Computed values

GaF3 (bulk) (R-3c), etch reaction GaF3(s) + 3 CH4(g) → Ga(CH3)3(g) + 3 HF(g) by HSE06-D3(BJ)//r²SCAN+rVV10 (remark: only r2SCAN+rVV10 has a lab check's verdict) → overall reaction energy, normalised to the number of atoms removed 5.22 eV
ZrF4 (bulk) (C2/c), etch reaction ZrF4(s) + 3 H(Me2amd)(g) → ZrF(Me2amd)3(g) + 3 HF(g) (Me2amd = N,N'-dimethylacetamidinate) by HSE06-D3(BJ)//r²SCAN+rVV10 (remark: only r2SCAN+rVV10 has a lab check's verdict) → overall reaction energy, normalised to the number of atoms removed 3.59 eV
amorphous HfO2 with 6.7 F per nm², reaction Hf* + 4 F* + PMe3(g) → Hf vacancy + HfF4(PMe3)(g) at a top Hf atom (originally bonded to 5 F and 1 O), 1.19 nm² cell by rev-vdW-DF2//r²SCAN+rVV10 (remark: not checked against measurements; one patch of a glass that a learned potential made; the surface is metastable, as it has a lower form) → overall reaction energy, normalised to the number of atoms removed 2.55 eV
fluorinated monoclinic ZrO2(-111), with 18.0 F per nm², reaction Zr* + 4 F* + 2 pyridine(g) → Zr vacancy + ZrF4(py)2(g) (py = pyridine) at a top Zr atom (originally bonded to already come out onto the surface, 6.4 Å from its site, and has 6 F), in a rebuilt form of the surface, 1.33 nm² cell by HSE06-D3(BJ)//r²SCAN+rVV10 (remark: not checked against measurements; the surface has many rebuilt forms, and lower ones may exist; the surface is metastable, as it has a lower form) → overall reaction energy, normalised to the number of atoms removed 0.44 eV